As in place of one Ru atom 2.3 Å below the Ru(10-11) surface
functional: rev-vdW-DF2
vertical position of As above the clean surface's outermost atoms: -2.27 angstrom
off-site displacement of As: 0.03 angstrom
d_min(As–Ru): 2.60 angstrom
atoms-in-molecules (AIM) charge of arsenic: 0.05 e
Δr_max (host atoms): 0.06 angstrom

single As_Si defect in the first atomic layer of Co/Si-terminated CoSi2(110)
functional: rev-vdW-DF2
vertical position of As above the clean surface's outermost atoms: 0.30 angstrom
off-site displacement of As: 0.38 angstrom
d_min(As–Co): 2.42 angstrom
d_min(As–Si): 2.54 angstrom
atoms-in-molecules (AIM) charge of arsenic: -0.20 e
Δr_max (host atoms): 0.04 angstrom